Computed values

compound, system, functional, remark, result
the second transition state in the aqueous cleavage of the Ge-Ge bond of GeH(GeH3)2-GeH3 (a cluster model of germanium) by water (helped by NH3), "3 further explicit waters, etchant at 1 mol/L, direct path with no adduct; at this point: H transfer", ωB97M-V/SMD//B3LYP-D4, -, intrinsic atomic orbital (IAO) charge on the Ge center 0.56 e; leaving Ge atom charge (IAO) -0.06 e
amorphous oxide with a metal composition of In:Ga:Zn = 4:1:1, "In atom (bonded to 6 O at 2.05 to 2.53 Å), quenched sample no. 5, free of defects", HSE06 on r2SCAN geometries, "such values missed their lab check, which had only other elements; a learned potential made the glass", ¹¹⁵In quadrupolar coupling constant C_Q 244 MHz